First-principles data

| Crystal | Symmetry | System | Method | Remark | Result |
|---|---|---|---|---|---|
| surface reaction RhCl(CO)2(ads) → RhCl(CO)(ads) + CO(ads) on NH-covered Rh(111) (4.0 NH per nm²) | - | periodic surface cell of 1.01 square nanometres | rev-vdW-DF2 | this method missed its lab check on clean surfaces' barriers; the barrier may be too high, as the path starts above the reactants' lowest state; the layer rearranges into a higher form than its reference, and a lower one may exist; the saddle is mainly another motion than the bond's breaking | activation energy from the adsorbed reactant 0.39 eV; transition-state energy referenced to the vapor-phase reactant -3.05 eV; TS energy shift, covered minus clean surface, gas-referenced 0.24 eV |
| melt-quenched amorphous InGaZnO4 (quench rate 3 K/ps) | - | Zn atom (neighbours O at 1.91, 1.96 and 2.00 Å; H at 1.64 Å; nearest metal Zn at 2.56 Å; 1.64 Å from the defect) at interstitial H (charge -1; as H on metal; nearest metals Zn at 1.6 Å, Zn at 1.8 Å, Ga at 2.8 Å, Ga at 3.0 Å and In at 3.1 Å) | HSE06 on r2SCAN geometries | such values missed their lab check; a learned potential made the glass; usually not the lowest form at this charge | ⁶⁷Zn quadrupolar coupling constant C_Q -14.4 MHz; electric field gradient asymmetry parameter 0.72 |
| the gas-phase dissociative ionization e⁻ + Nb(NtBu)F2 → NbF2 + NtBu⁺ (rearranged) + 2 e⁻ | - | - | PBE0-D3(BJ)//ωB97X-D3(BJ) | not checked against measurements | thermodynamic threshold energy at 0 K 10.95 eV |
| Cr2B | I4/mcm | r2SCAN structure | r²SCAN | the lattice has imaginary phonons at 295 K in one or more functionals | Fermi velocity averaged over the Fermi surface 3.26 ×10⁵ m/s |
| bcc magnesium metal | - | monocrystalline with (111) top facet, current flow along [10-1], zero surface specularity | r2SCAN + a Boltzmann size-effect model | not checked against measurements; the phonons aren't converged; the lattice has imaginary phonons at 295 K in one or more functionals | ρ(295 K) of a square wire, w = h = 5 nm 23.1 μΩ·cm; ρ(295 K) of a square wire, w = h = 10 nm 14.7 μΩ·cm; ρ(295 K) of a square wire, w = h = 20 nm 10.4 μΩ·cm |
| the Σ19 (331)[1-10] symmetric tilt grain boundary in fluorite CoSi2 | - | - | LAK + Landauer transport | the same calculation in r2SCAN missed its lab check on pure metals' clean boundaries | ASR (area-specific resistance) 1.15 fΩ m²; mean electron reflectivity 47.8 %; Landauer conductance per unit cross-sectional area 0.4171 ×10¹⁵ S/m² |
| gas-phase reaction AlMeCl2 + H2O → AlMeCl(OH) + HCl | - | - | PBE0-D3(BJ) | not checked against measurements | heat of reaction at 298 K (ΔH, negative if exothermic) 23.0 kJ/mol; ΔS of reaction at T = 298 K and p = 1 bar -1 J/(mol K) |
| isolated neutral S–Os atom pair | - | state: lowest found, energy reference: free atoms | scalar-relativistic MP2 | not checked against measurements; lacks spin-orbit coupling, which matters here | interatomic potential at 1.8 Å -3.563 eV; interatomic potential at 2 Å -4.348 eV |